Calculated properties

| Crystal | System | Theory | Remark | log10(k∞/cm³ molecule⁻¹ s⁻¹) at 100 °C | log10(k∞/cm³ molecule⁻¹ s⁻¹) at 200 °C | log10(k∞/cm³ molecule⁻¹ s⁻¹) at 300 °C | log10(k∞/cm³ molecule⁻¹ s⁻¹) at 400 °C |
|---|---|---|---|---|---|---|---|
| gas-phase reaction HfCpCl3 + Si(OH)(CH3)(OSiH3)2 → Hf(OSi(CH3)(OSiH3)2)Cl3 + CpH | second reactant: a molecular model of a silanol beside a methyl; surface modeled: a low-k organosilicate | transition-state theory with Eckart tunneling on r²SCAN-D4//ωB97X-D3(BJ) | not checked against measurements; another of the model's groups binds in the highest saddle, which may lie too low | -23.4 | -22.4 | -21.6 | -21.1 |
| gas-phase reaction Mo(CO)5 + Si(OH)(NH2)3 → MoH(OSi(NH2)3)(CO)5 | second reactant: a molecular model of a silanol on nitride; surface modeled: silicon nitride | transition-state theory with Eckart tunneling on PW6B95-D3(BJ)//ωB97X-D3(BJ) | not checked against measurements; the pair has a much lower bound form, so the molecule may stay on the site instead | -27.3 | -24.8 | -23.2 | -22.0 |
| gas-phase reaction Al(CH3CH(CH3)O)(CH3)2 + cyclo[CH2SiH2CH2SiH2] → Al(CH2SiH2CH2SiH2CH3)(CH3CH(CH3)O)(CH3) | second reactant: a molecular model of a carbosilane ring of two Si; surface modeled: a low-k organosilicate | transition-state theory with Eckart tunneling on r²SCAN-D4//ωB97X-D3(BJ) | not checked against measurements; another of the model's groups binds in the highest saddle, which may lie too low | -28.7 | -26.1 | -24.4 | -23.2 |
| the gas-phase reaction HCl + Si(NH2)4 → NH3 + SiCl(NH2)3 | second reactant: a molecular model of an amino group; surface modeled: silicon nitride | transition-state theory with Eckart tunneling on ωB97M-V//ωB97X-D3(BJ) | not checked against measurements; overstated, as the saddle lies below the reactants | -11.2 | -11.6 | -11.8 | -12.0 |
| ligand-exchange pathway from MoOCl₃ + Si₂H₆ to MoH(O)Cl₂ + SiH₃SiH₂Cl in the gas phase | - | transition-state theory with Eckart tunneling on ωB97M-V//ωB97X-D3(BJ) | not checked against measurements | -22.7 | -21.0 | -19.9 | -19.1 |
| gas-phase abstraction from SiHCl₃ by atomic hydrogen to form SiCl₃ and H₂ | - | transition-state theory with Eckart tunneling on ωB97M-V//ωB97X-D3(BJ) | - | -12.6 | -12.2 | -11.8 | -11.5 |
| gas-phase reaction between SiHCl₃ and SiH₂ yielding the insertion product SiH₃SiCl₃ | - | transition-state theory with Eckart tunneling on CCSD(T)//ωB97X-D3(BJ) | the same calculation in ωB97M-V missed its lab check on rates; part of the path wasn't followed, so the barrier may be higher; overstated, as the saddle lies below the reactants; may be far slower at low pressure | -12.0 | -12.2 | -12.4 | -12.4 |
| the gas-phase ligand exchange Ru(C2H5)Cp(CO)2 + AlI3 → RuCpI(CO)2 + Al(C2H5)I2 | - | transition-state theory with Eckart tunneling on r²SCAN-D4//ωB97X-D3(BJ) | not checked against measurements | -20.2 | -19.4 | -18.9 | -18.5 |
| ligand-exchange pathway from MoF₆ + SiH₂Cl₂ to MoHF₅ + SiHCl₂F in the gas phase | - | transition-state theory with Eckart tunneling on ωB97M-V//ωB97X-D3(BJ) | not checked against measurements | -27.0 | -24.4 | -22.8 | -21.5 |
| reaction of ScCl₃ with Si₂H₆ to form Sc(SiH₃)Cl₂ and SiH₃Cl in the gas phase | - | transition-state theory with Eckart tunneling on ωB97M-V//ωB97X-D3(BJ) | not checked against measurements | -28.0 | -25.1 | -23.2 | -21.8 |
| gas-phase reaction SiCl3(CH2CH2CH3) + SiH3OSiOSiH3 → SiCl(OSiH3)2(SiCl2(CH2CH2CH3)) | second reactant: a molecular model of a twofold Si, which is a silylene; surface modeled: silica | transition-state theory with Eckart tunneling on PW6B95-D3(BJ)//ωB97X-D3(BJ) | not checked against measurements | -22.2 | -20.9 | -20.0 | -19.4 |
| the gas-phase ligand exchange Pt(MeCp)(CH3)3 + SiH3N(CH3)2 → Pt(N(CH3)2)(MeCp)(CH3)2 + SiH3CH3 | - | transition-state theory with Eckart tunneling on PBE0-D3(BJ)//ωB97X-D3(BJ) | not checked against measurements | -42.0 | -36.8 | -33.4 | -31.0 |
| gas-phase reaction CH3CH2SH + Si(NH2)4 → NH3 + Si(NH2)3(SCH2CH3) | second reactant: a molecular model of an amino group; surface modeled: silicon nitride | transition-state theory with Eckart tunneling on PW6B95-D3(BJ)//ωB97X-D3(BJ) | not checked against measurements; part of the path wasn't followed, so the barrier may be higher | -26.0 | -23.7 | -22.2 | -21.1 |
| gas-phase abstraction Ni(EtCp)2 + H → Ni(cyclo[C(CH2CH2)CHCHCHCH])(EtCp) + H2 | - | transition-state theory with Eckart tunneling on r²SCAN-D4//ωB97X-D3(BJ) | not checked against measurements; spin-contaminated; part of the path wasn't followed, so the barrier may be higher | -12.8 | -12.5 | -12.2 | -12.0 |
| the gas-phase ligand exchange Rh(CH2CHCH2)3 + Si2H6 → RhH(CH2CHCH2)2 + CH2CHCH2SiH2SiH3 | - | transition-state theory with Eckart tunneling on PW6B95-D3(BJ)//ωB97X-D3(BJ) | not checked against measurements; part of the path wasn't followed, so the barrier may be higher | -28.4 | -25.5 | -23.6 | -22.3 |
| the gas-phase reaction Hf(CH3)2Cp2 + Si(OH)2(OSiH3)2 → Hf(OSi(OH)(OSiH3)2)(CH3)Cp2 + CH4 | second reactant: a molecular model of a geminal silanol; surface modeled: silica | transition-state theory with Eckart tunneling on ωB97M-V//ωB97X-D3(BJ) | not checked against measurements | -18.7 | -18.6 | -18.6 | -18.5 |
| IrCl(CO)₃ + H₂ → IrH₂Cl(CO)₃ (gas phase, oxidative addition) | - | transition-state theory with Eckart tunneling on CCSD(T)//ωB97X-D3(BJ) | the same calculation in ωB97M-V missed its lab check on rates; may be far slower at low pressure; its basis overbinds saddles with such heavy atoms, so the barrier is probably too low | -19.6 | -17.9 | -16.8 | -16.1 |
| gas-phase reaction HfCpCl3 + SiH3OSiOSiH3 → Hf(SiCl(OSiH3)2)CpCl2 | second reactant: a molecular model of a twofold Si, which is a silylene; surface modeled: silica | transition-state theory with Eckart tunneling on r²SCAN-D4//ωB97X-D3(BJ) | not checked against measurements; another of the model's groups binds in the highest saddle, which may lie too low; overstated, as the saddle lies below the reactants | -14.1 | -14.8 | -15.2 | -15.5 |
| Pt(CH₂CHCH₂)₂ + HI → PtH(CH₂CHCH₂)₂I (gas phase, oxidative addition) | - | transition-state theory with Eckart tunneling on ωB97M-V//ωB97X-D3(BJ) | this method missed its lab check on rates; may be far slower at low pressure | -17.8 | -16.8 | -16.2 | -15.7 |
| addition MoOCl₃(g) + HCl(g) → Mo(OH)Cl₄(g) | - | transition-state theory with Eckart tunneling on r²SCAN-D4//ωB97X-D3(BJ) | not checked against measurements; may be far slower at low pressure | -18.2 | -17.4 | -16.7 | -16.3 |
| the gas-phase ligand exchange NbCl5 + AlH3 → NbHCl4 + AlH2Cl | - | transition-state theory with Eckart tunneling on CCSD(T)//ωB97X-D3(BJ) | not checked against measurements; in ωB97M-V at 300 °C it's limited by collisions, so only an upper bound; overstated, as the saddle lies below the reactants; its basis overbinds saddles with such heavy atoms, so the barrier is probably too low | -9.4 | -9.3 | -9.3 | -9.2 |
| ligand-exchange pathway from MoOCl₄ + Al(CH₃)₃ to MoO(CH₃)Cl₃ + Al(CH₃)₂Cl in the gas phase | - | transition-state theory with Eckart tunneling on PBE0-D3(BJ)//ωB97X-D3(BJ) | not checked against measurements; overstated, as the saddle lies below the reactants | -10.7 | -11.7 | -12.3 | -12.7 |
| gas-phase reaction Si(CH3)3(OCH3) + B(OH)(OSiH3)2 → Si(CH3)3(OB(OSiH3)2) + CH3OH | second reactant: a molecular model of boron's hydroxyl; surface modeled: silica | transition-state theory with Eckart tunneling on PW6B95-D3(BJ)//ωB97X-D3(BJ) | not checked against measurements | -31.8 | -28.6 | -26.5 | -25.0 |
| the gas-phase protolysis SiH2I2 + HCl → SiHClI2 + H2 | - | transition-state theory with Eckart tunneling on PW6B95-D3(BJ)//ωB97X-D3(BJ) | the same calculation in ωB97M-V missed its lab check on rates | -33.6 | -29.2 | -26.3 | -24.2 |
| gas-phase protolysis Ir(C2H4)2Cp + HI → Ir(C2H4)2I + CpH | - | transition-state theory with Eckart tunneling on ωB97M-V//ωB97X-D3(BJ) | this method missed its lab check on rates | -28.5 | -25.4 | -23.4 | -22.0 |
| gas-phase reaction CH3C(O)OH + SiH(NH2)3 → H2 + Si(NH2)3(OC(O)(CH3)) | second reactant: a molecular model of a hydride on nitride; surface modeled: silicon nitride | transition-state theory with Eckart tunneling on PBE0-D3(BJ)//ωB97X-D3(BJ) | not checked against measurements | -24.8 | -22.9 | -21.6 | -20.7 |
| gas-phase reaction HfCl4 + SiH3NHSiH3 → Hf(N(SiH3)2)Cl3 + HCl | second reactant: a molecular model of an imide bridge; surface modeled: silicon nitride | transition-state theory with Eckart tunneling on PW6B95-D3(BJ)//ωB97X-D3(BJ) | not checked against measurements; another of the model's groups binds in the highest saddle, which may lie too low | -23.7 | -21.9 | -20.6 | -19.7 |
| ligand-exchange pathway from CuCl + AlH(CH₃)₂ to CuH + Al(CH₃)₂Cl in the gas phase | - | transition-state theory with Eckart tunneling on PBE0-D3(BJ)//ωB97X-D3(BJ) | not checked against measurements; in ωB97M-V at 300 °C it's limited by collisions, so only an upper bound; overstated, as the saddle lies below the reactants; the pair may be trapped as a complex | -9.4 | -9.4 | -9.3 | -9.3 |
| ZrCl₃ + CH₃Cl abstraction channel of the gas-phase ZrCl₄ + CH₃ reaction | - | transition-state theory with Eckart tunneling on r²SCAN-D4//ωB97X-D3(BJ) | not checked against measurements | -29.1 | -24.7 | -21.9 | -20.0 |
| reaction of SiH₃N(CH₃)₂ with SiH₂Cl₂ to form CH₃N(CH₃)SiH₂SiHCl₂ and H₂ in the gas phase | - | transition-state theory with Eckart tunneling on PBE0-D3(BJ)//ωB97X-D3(BJ) | not checked against measurements | -41.7 | -36.2 | -32.5 | -29.9 |
| the gas-phase ligand exchange TiF4 + SiH2I2 → TiF3I + SiH2FI | - | transition-state theory with Eckart tunneling on CCSD(T)//ωB97X-D3(BJ) | not checked against measurements; its basis overbinds saddles with such heavy atoms, so the barrier is probably too low | -23.3 | -21.5 | -20.2 | -19.3 |
| ligand-exchange pathway from Al(CH₃)₂Cl + Si₂H₆ to AlH(CH₃)₂ + SiH₃SiH₂Cl in the gas phase | - | transition-state theory with Eckart tunneling on PBE0-D3(BJ)//ωB97X-D3(BJ) | not checked against measurements | -24.3 | -22.2 | -20.8 | -19.8 |